Simulation summary

We ran LDA on Hg7O3Cl2 [Pbcm] (+1% biaxial strain in the (001) plane) (remark: doubtful: it relaxed to a cell whose proportions differ from the given one's by over 8%) and found that its total energy per atom referenced to zero strain is 0.940 meV per atom and its mean in-plane stress (negative in compression) is 0.752 GPa.

We ran PET-OMat-S (machine-learned potential) on VSiC2 [R3m] and found that its min. optical phonon freq. at Γ (imag. as negative) is 164.3 cm^-1.

When MoPt3Se6Te2 [Pmm2] is calculated with r2SCAN+rVV10, the density of states within about 0.4 eV of the Fermi energy is 0.569 states/eV per atom.

We ran GW (G₀W₀@r2SCAN) on KHBr2 [I4/mcm] (+3% shear strain between [001] and [100]) and found that its calculated smallest valence-to-conduction band gap at the same k-point is 6.962 eV.

When Cl [Pbca] (at 4 GPa) is calculated with r2SCAN+D3(BJ), the mh* (harmonic average over directions) is 1.645 m_0.

When Mn3Si [Pm-3n] (spins alternating (111) planes) is calculated with PBEsol, the density of states within about 0.2 eV of the Fermi energy is 1.456 states/eV per atom, the maximum site-projected spin moment is 0.579 Bohr magnetons and the energy referenced to the solution from a ferromagnetic initial guess is 5.13 meV per Mn atom. Experimentally, Mn3Si (D0_3, Fm-3m) has an ordered moment of 0.19 μB (for Mn, 4.2 K, B/D sites).

When SrRh2Se6 [P-31m] is calculated with PBEsol, the density of states within about 0.2 eV of the Fermi energy is 0.397 states/eV per atom, the modulus of rigidity (Hill average) is 23.28 GPa, the modulus of elasticity (Hill average) is 63.43 GPa, the C11 is 118.8 GPa, the C12 is 74.12 GPa and the C13 is 52.76 GPa.

When NaKCsAs [P-3m1] (on the lattice of CsKNaP) is calculated with r2SCAN0, the calculated smallest valence-to-conduction band gap at the same k-point is 1.806 eV.

When SrLu2HfO6 [R-3] (+1% biaxial strain in the (0001) plane) is calculated with r2SCAN, the V/N is 15.1 Å³/atom.

When In3PtPd2Zr3 [P-62m] is calculated with MACE-MPA-0 (machine-learned potential), the modulus of rigidity (Hill average) is 38.83 GPa, the modulus of elasticity (Hill average) is 104.5 GPa, the C11 is 182.9 GPa, the C12 is 93.62 GPa, the C13 is 95.79 GPa and the C33 is 113.9 GPa.

We ran MACE-MPA-0 (machine-learned potential) on CuRhLu2Ge4 [Amm2] (-1% uniaxial strain along [010]) and found that its total energy per atom referenced to zero strain is 0.119 meV per atom and its uniaxial stress (tension positive) is -0.221 GPa.

We ran HSE06 on C5FeSe5 [C2/c] (+2% biaxial strain in the (100) plane) and found that its calculated VBM–CBM gap is 2.22 eV.

We ran rMGGAC on HgPb3Se2Te2 [R3m] and found that its calculated VBM–CBM gap is 0.90 eV.

When Cu5AuAg2In6Sn2 [Fmm2] (+2.4% biaxial strain in the (010) plane) is calculated with PBEsol, the density of states within about 0.4 eV of the Fermi energy is 0.309 states/eV per atom and the mean in-plane stress (negative in compression) is 2.125 GPa.

We ran r2SCANh on C10H9BrClNO2 [P21] (at 8 GPa) and found that its calculated smallest valence-to-conduction band gap at the same k-point is 4.471 eV.

We ran PBEsol on HfSc2Ba3O9 [P-3m1] and found that its V/N is 14.3 Å³/atom.

We ran r2SCAN on Mo2NbO8 [C2/m] and found that its density of states within about 0.4 eV of the Fermi energy is 0.226 states/eV per atom.

We ran PBEsol on wurtzite-stannite Cu2MgSiSe4 (+1.5% biaxial strain in the (010) plane) and found that its total energy per atom referenced to zero strain is 3.066 meV per atom and its mean in-plane stress (negative in compression) is 1.569 GPa.

We ran PET-OMat-S (machine-learned potential) on Ni5TiAs [P4/mmm] (remark: without LO-TO splitting) and found that its ω_max(Γ) is 291 cm^-1.

We ran TASK on MgInAsSe [R3m] and found that its mh* (harmonic average over directions) is 0.228 m_0.

When Bi2CaS4 [I422] (on the lattice of CaIn2S4) is calculated with PBEsol, the density of states within about 0.2 eV of the Fermi energy is 0.125 states/eV per atom.

We ran SevenNet-l3i5 (machine-learned potential) on ordered Mg0.5Hg0.25Zn0.25Te [Pm] and found that its E_form is -0.59 eV atom⁻¹.

When Sc2CuIn3 [P3m1] is calculated with r2SCAN, the C33 is 107.2 GPa, the C44 is 52.93 GPa, the Poisson's ratio from the Hill-averaged bulk and shear moduli is 0.252, the longitudinal sound speed in the polycrystalline material is 4.546 km/s, the isotropic aggregate VS is 2.616 km/s and the Debye temperature (elastic) is 311.7 K.

We ran PBEsol on Mg2Hg2S3Te [R3m] and found that its E_form is -0.61 eV atom⁻¹.